Simulation summary

tetragonal ZrIrGa5 in No. 123; DFT (PBEsol); average volume per atom 17 A^3/atom